With r²SCAN+U, we obtain for FeSr2GeO5 in Cc an energy of formation of -2.41 eV per atom.
Calculations on intermetallic Ba3CaAu2Bi2 in Pn-3m (spin-unpolarized) with r²SCAN+rVV10 yield an energy of formation of -0.95 eV per atom.
With r²SCAN, we obtain for Ba3SrCuO5 (barium strontium copper oxide) in Imm2 an energy of formation of -2.44 eV per atom.
With r²SCAN, we obtain for SrBiSbO6 in P312 an energy of formation of -1.78 eV per atom.
With r²SCAN+rVV10, we obtain for NbVO4 (niobium vanadium oxide) in I41md an energy of formation of -2.87 eV per atom.
With r²SCAN, we obtain for NbAu5Ga2 in Pbam an energy of formation of -0.10 eV per atom.
Calculations on KC2N3 in P1 with r²SCAN yield an energy of formation of -0.24 eV per atom.
Calculations on UVF6 (uranium vanadium fluoride) in Fm-3m with r²SCAN+U yield an energy of formation of -3.60 eV per atom.
With r²SCAN+rVV10, we obtain for HeNiO2 in R-3m an energy of formation of -0.67 eV per atom.
With r²SCAN, we obtain for LaMn4Sn2 in Cmmm an energy of formation of -0.31 eV per atom.
Calculations on HfMoO5 (hafnium molybdenum oxide) in C2/c with PBE yield an energy of formation of -2.56 eV per atom.
Calculations on KLiMgTe2 in I-4m2 with HSEsol yield an energy of formation of -1.16 eV per atom.
With r²SCAN, we obtain for TaB3 (tantalum boride) in R-3m an energy of formation of -0.46 eV per atom.
With PBE, we obtain for Ag2FeNbO6 (silver iron niobium oxide) in R3 an energy of formation of -1.30 eV per atom.
With HSE06, we obtain for TlAlO3 (thallium aluminum oxide) in Pnma an energy of formation of -1.80 eV per atom.
With r²SCAN, we obtain for SrLu2BeO5 (strontium lutetium beryllium oxide) in I4/mcm (spin-unpolarized) an energy of formation of -3.46 eV per atom.